Calculated properties

When an N atom (bonded to 2 C and Zr, and to Hf of the surface) of intact adsorbed ZrCp(NMe2)3 on HfO2(-111) (monoclinic, fluorinated, F coverage 18.3 nm⁻²) (coverage = 0.76/nm2) is calculated with HSE06 ΔSCF on r²SCAN+rVV10 geometries (remark: its lab check passed, but had no case like this; the surface is metastable, as it has a lower form; partly dissociated, with a bond stretched by over 18%; a bond of the surface opens), the N 1s core-level binding energy (CLBE, from the surface's pre-adsorption vacuum level, aligned to one measured peak) is 405.58 eV.
We ran RPBE//rev-vdW-DF2 on Ru(Me-amd)2(CO)2 adsorbed on Al-terminated RuAl(100) precovered with 13.6 H per nm² (1.61 nm² cell, Me-amd: N,N'-dimethylacetamidinate) (remark: the same calculation in rev-vdW-DF2 missed its lab check on clean surfaces) and found that its binding energy to the surface (negative if bound) is -0.91 eV and its adsorption energy difference from the bare surface (positive if weaker) is -0.84 eV.
We ran PBEsol ΔSCF on HSE06 geometries on an O atom (bonded to 3 Ga at 1.86 to 1.95 Å; 2.5 Å from the defect's centre; 6.0 Å into the β-Ga2O3 from the other interface) at an O vacancy (charge 0; 6.0 Å into the β-Ga2O3 from the interface) in a stack of a-Al2O3/(-201) β-Ga2O3 heterostructure (remark: atoms' shifts narrowly missed their lab check; one small model of the interface; the glass has partly ordered) and found that its O 1s core-level binding-energy shift vs. the mean line in undefected β-Ga2O3 is 0.08 eV, its initial-state part of the O 1s shift (relative to the mean line inside the β-Ga2O3 without the defect) is 0.15 eV and its final-state (screening) part of the O 1s shift (relative to the mean line inside the β-Ga2O3 without the defect) is -0.07 eV.
We ran r²SCAN+rVV10 on rev-vdW-DF2 geometries on an ordered monolayer of the carboxylic acid C13H23F3O2 (R-COOH → RCOO* + ½ H2, R = 12,12,12-trifluorododecyl) on adsorbate-free Pt(111) surface (3.75 molecules per square nanometre, with 1 in the computational cell) (remark: this kind of calculation missed its lab check; such changes were mostly too negative) and found that its work function change upon coating is -0.96 eV.
When the etch step (*Si)2(*SiI)SiI → the surface without it + SiI2(g) (SiI2 leaving, with its neighbour's I) on I-terminated Si(100)-(2×1), one I per dimer atom (periodic surface cell, 1.18 nm² in area) is calculated with HSE06-D3(BJ)//r²SCAN+rVV10 (remark: r2SCAN+rVV10 missed its lab check on barriers; for the first to leave a perfect terrace; includes the strain of a crowded layer; the product is barely a minimum; the saddle may be that of another motion), the reverse barrier from the adsorbed products is 0.00 eV.
When a surface Zr atom (bonded to 6 O, and to N of the adsorbate; 1.5 Å below the adsorbate-free surface's top heavy atom) beside intact adsorbed trisilylamine on hydroxyl-covered monoclinic ZrO2(-111) with a bridging OH density of 4.5 × 10¹⁴ cm⁻² (coverage = 0.75/nm2) is calculated with r²SCAN+rVV10, the distance from Zr to its nearest bonded O neighbour is 2.05 Å, the longest Zr–O bond length is 2.32 Å and the Zr(surface)-N(adsorbate) bond distance is 2.50 Å.
When the etch step (*N)3Si(NH2) + HCl(g) → (*N)2SiCl(NH2) + *NH (HCl breaking the Si-N back bond) on (10-10) surface of β-Si3N4 terminated by NH2 (4.5 nm⁻²) and NH (4.5 nm⁻²) (simulation box with 1.32 nm² in-plane area) is calculated with HSE06-D3(BJ)//r²SCAN+rVV10 with a ωB97M-V cluster correction (remark: not checked against measurements), the relative energy of the product (separated reactants = 0) is 0.51 eV.
We ran r²SCAN+rVV10 on the reaction AlHMe2 → AlMe2* + H* (dissociative adsorption) on clean (111) surface of Cu (slab model with a 0.88 nm² lateral cell) (remark: not checked against measurements) and found that its binding energy before reaction (negative if bound) is -1.75 eV and its product energy referenced to the separated reactants is -1.87 eV.
When 2H-MoSe2 (P63/mmc) with I on 1% of the Se sites (3.2×10²⁰ cm⁻³) (bulk layered crystal, periodic array of neutral dopants, at the undoped r2SCAN+rVV10 lattice) is calculated with r²SCAN on r²SCAN+rVV10 geometries (remark: the same calculation in HSE06 missed its lab check), the relative SOC correction to m_opt for the undoped host with rigid bands at the same electron concentration n is 0.0 %.
When Os incorporated on the Si sublattice (Os(Si)) in niobium disilicide (NbSi2) [P6222] (element-rich limits at μi = μi(pure element) or where a vacancy formation energy reaches zero, other compounds neglected) is calculated with DFT-r2SCAN (remark: not checked against measurements), the heat of solution of bulk osmium at the Nb-rich limit is 1.54 eV and the heat of solution of bulk osmium at the Si-rich limit is 2.34 eV.
When W incorporated on the Si sublattice (W(Si)) in silicon carbodiimide nitride (Si2CN4) [Aea2] is calculated with DD-RSH-CAM, the distance between W and its nearest neighbor N in the +2 charge state is 1.82 Å, the displacement of W from the lattice site in charge state +2 is 0.06 Å, the distance between W and its nearest neighbor N in the +1 charge state is 1.86 Å, the displacement of W from the lattice site in charge state +1 is 0.15 Å, the distance between W and its nearest neighbor N in the 0 charge state is 1.91 Å and the displacement of W from the lattice site in charge state 0 is 0.24 Å.
We ran r²SCAN with semicore states on an O atom (bonded to 2 In and 2 Ga at 1.92 to 2.27 Å) in amorphous In-Ga-O with In:Ga = 1:2 (defect-free, melt-quenched sample 5) (remark: such values missed their lab check; a learned potential made the glass; the sign means little, as η is near 1) and found that its ¹⁷O quadrupolar coupling constant C_Q is 1.17 MHz.
When a free-standing 0.48 nm thick (110) film of ScAl [Pm-3m] (2 atomic layers) is calculated with PBEsol on rescaled r²SCAN geometries, the DOS at EF is 0.828 states/(eV atom).
We ran DFT-r2SCAN on vanadium incorporated on the Si sublattice neighboring Mg incorporated on the Si sublattice in 4H-carborundum (4H polytype, charge +1, Cs symmetry, local vibrational mode: the 2nd highest of 4, mostly of atoms other than the defect's Mg, in a phonon gap) (remark: its lab check passed, but had no case like this) and found that its harmonic wavenumber shift Δν̃ of the ²⁶Mg-labelled defect relative to the ²⁴Mg defect is -1.7 1/cm.
We ran PBEsol ΔSCF on HSE06 geometries on an O atom (bonded to 1 H at 1.00 Å, 1 Al at 1.84 Å and 1 Ga at 1.93 Å; bonded to the added H; 0.8 Å into the amorphous Al2O3 from the interface at the Ga face (0001) of GaN) at an O vacancy with added 2 H (charge +4; 1.7 Å into the amorphous Al2O3 from the interface at the Ga face (0001) of GaN) in a stack of Al2O3 on (0001)-oriented GaN (remark: atoms' shifts narrowly missed their lab check; one small model of the interface; the glass has partly ordered; includes a wider rearrangement of the stack; the passivant doesn't stay bonded at the defect) and found that its change in the same atom's O 1s binding energy on introducing the defect is 2.98 eV, its initial-state part of the defect-induced O 1s BE shift (same atom, with vs. without the defect) is 2.76 eV and its final-state contribution to the O 1s core-level shift relative to the same atom without the defect is 0.22 eV.
We ran r²SCAN with half a core hole on an O atom (neighbours Ga at 1.88 Å (which has 4 O), In at 2.17 Å (5 O), In at 2.19 Å (6 O), In at 2.29 Å (6 O)) in amorphous In-Ga-O with In:Ga = 3:1 (melt-quench model no. 5, without defects, 1 eV smearing, energy calibration from the experimental ZnO peak position) (remark: not checked against measurements; a learned potential made the glass) and found that its O K-edge absorption cross section at the 1st of 2 peaks is 1.15 Mb and its O K-edge XANES peak height (absolute cross section, 2nd of 2 peaks) is 1.14 Mb.
We ran r²SCAN on HSE06 geometries on Zn incorporated on the Al sublattice neighboring Mg incorporated on the Al sublattice (Zn(Al)–Mg(Al)) in aluminium nitride (AlN) (charge +1, spin 3/2, about C1 symmetry, nucleus: Zn with 4 N at 1.92 to 2.07 Å, part of the defect, 4.92 Å from the atom with the most spin) (remark: the ground state is unsure) and found that its quadrupole coupling constant of ⁶⁷Zn is -31.0 MHz and its Voronoi atomic spin population ρ is 0.115 electrons.
We ran DD-r²SCAN on a Tc substitutional (Tc(C)) in diamond (carbon) (spin-polarized, total moment 1 μB at charge state 0 and 0 μB at charge state -1) and found that its mass-weighted structural difference ΔQ = (Σ mi ΔR_i²)^½ between charge states 0 and -1 is 0.18 amu^½ Å and its ΔR_max between charge states 0 and -1 is 0.01 Å.
We ran DFT-r2SCAN on an O atom (bonded to 3 Ga; 3.72 Å from the defect) at interstitial H (charge -1; as H on metal; nearest metals Ga at 1.6 Å, Ga at 1.7 Å, Ga at 2.7 Å, Ga at 3.1 Å and Ga at 3.1 Å) in amorphous In-Ga-O with In:Ga = 1:5 (remark: not checked against measurements; a learned potential made the glass; usually not the lowest form at this charge; without the cell's charged background, about 0.2 eV higher per unit of positive charge; with the core hole its sign may differ) and found that its O 1s XPS binding energy shift (initial-state approximation) referenced to the mean of all O sites in the defect-free film is 0.00 eV and its change in the atom's initial-state O 1s binding energy on introducing the defect is -0.05 eV.
When an O atom (in Cl3OW; bonded to W, and to Mo of the surface) of reacted WOCl4 (split into Cl3OW (on Mo) and Cl (on Mo)) on bare Mo(110) slab (coverage = 0.89/nm2) is calculated with r²SCAN ΔSCF on r²SCAN+rVV10 geometries (remark: not checked against measurements; other products may be lower), the O 1s BE shift (after adding the work function of the surface without adsorbates, reference: O attached to W in WOCl4 vapor) is -4.04 eV, the O 1s BE shift, initial-state part (adsorbate-free surface WF added, reference: O bonded to W in gas-phase WOCl4) is -1.31 eV and the electronic relaxation part of the work-function-corrected oxygen 1s XPS shift vs. O attached to W in WOCl4 vapour (Φ of the adsorbate-free surface added) is -2.73 eV.
When the product complex of the gas-phase protolysis Rh(CH2CHCH2)(CO)2 + HBr → RhBr(CO)2 + CH3CHCH2 (singlet) is calculated with PBE0-D3(BJ)//ωB97X-D3(BJ) (remark: not checked against measurements), the ΔH(298 K) relative to separated reactants is -108.7 kJ/mol.
We ran rev-vdW-DF2 on the reaction Cu(cyclo[CCHCHCHCH])(P(CH3)3)* → Cu(P(CH3)3)* + cyclo[CCHCHCHCH]* on Al/Cu-terminated η2-CuAl(001) (axes b < c < a) (remark: this method puts whole depositions too far uphill) and found that its ΔE of reaction with adsorbates at infinite separation is -0.25 eV.
When the adsorbed product of the step O-Ta(NMe2)4* + H2O → O-Ta(NMe2)3(OH)* + HNMe2 (earlier: Ta(NMe2)5 binds at O-H and loses NMe2 as HNMe2) on hydroxyl-terminated hexagonal La2O3(0001) with a surface OH density of 10.0 nm⁻² (coverage = 0.83/nm2) is calculated with r²SCAN on r²SCAN+rVV10 geometries (remark: one of several forms of this termination; the surface is metastable, as it has a lower form; the product may have lower forms), the vacuum level (VL) shift due to the adsorbate, referenced to the adsorbate-free surface is 0.67 eV.
We ran DFT-HSE06 on Te incorporated on the O sublattice (Te(O)) in alpha-aluminium oxide [R-3c] (spin-polarized, total moment 0 μB at charge state 0 and 1 μB at charge state -1) (remark: one charge is never the lowest (negative U); one vibration describes it poorly; from an extrapolated curve; such values missed their lab check) and found that its Huang–Rhys factor for lattice relaxation after the charge-state change 0 → -1, evaluated in charge state -1 is 80.
We ran DFT-HSE06 on Mg incorporated on the Ga sublattice neighboring Mg incorporated on the Ga sublattice (Mg(Ga)–Mg(Ga)) in gallium monophosphide (GaP) (charge -1, spin 1/2, about C2v symmetry, nucleus: P with 4 Ga at 2.35 to 2.37 Å, 3.76 Å from the atom with the most spin, mean of 4 alike) (remark: probably depends on the cell's size; the isotropic part lacks core polarization) and found that its eigenvalue of A(³¹P) closest to zero is -4.45 MHz, its intermediate-magnitude principal value of the ³¹P hyperfine tensor is -4.77 MHz and its ³¹P principal hyperfine coupling constant (largest in magnitude) is 27.6 MHz.
We ran HSE06 on r²SCAN geometries on a metal with a share of the trapped electrons at an O vacancy holding one H (charge -1; with two electrons trapped on metals) in amorphous In-Ga-Zn-O (In:Ga:Zn = 3:1:2) (remark: such values missed their lab check, which had only other elements; a learned potential made the glass; most sites may ionize in a larger cell; some sites aren't minima in HSE06; some sites include a lasting rearrangement of the glass; most sites are probably less stable than at charge +1) and found that its mean abs(C_Q) of ¹¹⁵In over 28 sites where the atom is In is 278 MHz, its lower end of the range of ¹¹⁵In C_Q magnitudes at 28 indium sites is 88 MHz, its magnitude of the ¹¹⁵In NQCC C_Q, highest of 28 In-occupied sites is 442 MHz, its ¹¹⁵In C_Q magnitude std. dev. (1σ, 28 In sites) is 92 MHz, its mean magnitude of the ¹¹⁵In quadrupolar coupling constant C_Q over the 10 sites coordinated by 3 O is 312 MHz and its mean magnitude of the ¹¹⁵In quadrupolar coupling constant C_Q over the 6 sites coordinated by 4 O is 266 MHz.
When interstitial hydrogen in amorphous indium tin zinc oxide (In:Sn:Zn = 1:1:1) (sample #1 (150 atoms), Fermi level at the CBM, relative to ½H2) is calculated with HSE06 (relaxed in HSE06) (remark: a learned potential made the glass; the activation energy is too high, to judge by measurements on In-Ga-Zn oxides), the E_f + Em (lowest formation energy, long-range migration barrier), q = +1 is 0.00 eV.
We ran r²SCAN+rVV10 on polar orthorhombic (Pca21) Hf0.5Zr0.5O2 with Sr on 6.25% of the cation sites and compensating vacancies on 3.12% of the O sites ((001) film with εxx = εyy = -2% in the film plane, one Hf15Zr15Sr2O62 SQS supercell, homogeneous reversal, former spacer layers carrying the polarization afterwards and former polar layers acting as spacers) (remark: this method missed its lab check; real films switch at far lower fields) and found that its intrinsic switching field from the maximum slope of the energy path, forward is 7.8 MV/cm and its intrinsic coercive field from the maximum slope of the switching path, backward is 1.9 MV/cm.
When Li incorporated on the Ga sublattice neighboring F incorporated on the O sublattice (Li(Ga)–F(O)) in β-gallia (charge +2, spin 3/2, on the Ga site with 4 O at a mean 1.84 Å and the O site with 4 Ga at a mean 2.01 Å, about Cs symmetry, nucleus: F with 1 Li at 1.79 Å and 1 Ga at 2.10 Å, part of the defect, 3.24 Å from the atom with the most spin) is calculated with DFT-HSE06 (remark: the ground state is unsure), the Voronoi atomic spin population ρ is -0.001 electrons.
We ran PBEsol on rescaled r²SCAN geometries on F at a vacancy trap on the Al sublattice of Ti2AlC (titanium aluminum carbide) [P63/mmc] (F coordinated by 3 Ti, vacancy formation energy included, F referenced to F2 gas and removed Al to elemental Al) (remark: not checked against measurements) and found that its dissolution energy neglecting zero-point vibrations is -1.65 eV and its E_sol incl. r2SCAN ZPE is -1.63 eV.
We ran r²SCAN on HSE06 geometries on Nb incorporated on the Sn sublattice neighboring In incorporated on the Sn sublattice (Nb(Sn)–In(Sn)) in cassiterite (tin(IV) oxide) (charge +1, spin 1/2, about Cs symmetry, nucleus: Sn with 6 O at 2.05 to 2.11 Å, 4.9 Å from the atom with the most spin, mean of 2 alike) and found that its Voronoi atomic spin population ρ is 0.000 electrons.
When gaseous Pt(acac) (name: (acetylacetonato)platinum) is calculated with binary-encounter-Bethe (BEB) theory on Hartree-Fock orbitals with an ωB97M-V threshold (remark: not checked against measurements), the total cross section for ionization by electron impact at 8 eV is 0.0382 Å² and the total cross section for ionization by electron impact at 10 eV is 0.398 Å².